SrPd2SiSb [I4mm, tetragonal]
functional: rev-vdW-DF2
remark: without LO-TO splitting
top zone-centre optical mode: 273 cm^-1

Ca3MgF8 [Immm], on the lattice of MgCd3F8
functional: PBEsol
lowest ω_opt(Γ) (< 0 if imaginary): 33.21 cm^-1
orientationally averaged electronic relative permittivity εr,∞: 2.137
long-wavelength refractive index n∞ averaged over polarisation directions: 1.462

Sr-Zn compound Sr4Zn [Pm-3m, cubic]
functional: WC
volume per atom: 42.9 Å³/atom

TiAl (titanium aluminide) [Pmma, orthorhombic]
functional: r2SCAN
enthalpy of formation: -0.41 eV/atom
expt.: TiAl (δ): formation enthalpy = -73.9 kJ/mol

Mg2SeTe [P4/mmm, tetragonal]
functional: r2SCAN
a: 4.057 angstrom
lattice parameter c: 5.718 angstrom
crystallographic density Dx: 4.502 g/cm³
mean NN distance: 2.859 angstrom

Mg-Ti-Cu compound MgTi2Cu3 [P4/mmm, tetragonal]
functional: EAM (force field)
remark: doubtful: it relaxed to a cell whose proportions differ from the given one's by over 8%
lowest ω_opt(Γ) (< 0 if imaginary): 95.37 cm^-1

alpha-zirconium, under +1.5% shear between [11-20] and [0001]
functional: PBEsol
density of states N(E) averaged over approximately EF ± 0.2 eV: 1.111 states/eV per atom
avg. Fermi velocity vF: 2.895 10⁵ m/s
directionally averaged bare plasma frequency: 4.146 eV
ρ × λ (directional average): 12.42 10⁻¹⁶ Ω m²
strain energy: 0.262 meV/atom
τ_shear: 0.297 GPa

Ca3MgO [Pm-3m]
functional: MS0
volume per atom: 24.9 Å³/atom

Ta2Zr2VN5 [P-6m2], on the lattice of Ta2Nb2VN5
functional: LDA
calculated energy gap: 0.00 eV

InAl2P3 (indium aluminum phosphide) [Imm2, orthorhombic], (001) in-plane biaxial strain of +1.2%
functional: r2SCAN
volume per atom: 22.3 Å³/atom

Ti-Cr-Ru-Ir compound TiCrRu4Ir2 [Cmmm, orthorhombic]
functional: HSE06
volume per atom: 13.4 Å³/atom

Ca3PbF8 [Pm-3m], -0.8% biaxial strain in the (001) plane
functional: PBEsol
lowest ω_opt(Γ) (< 0 if imaginary): 105.3 cm^-1
orientationally averaged electronic relative permittivity εr,∞: 2.619
long-wavelength refractive index n∞ averaged over polarisation directions: 1.618
birefringence Δn (ne − no): 0.006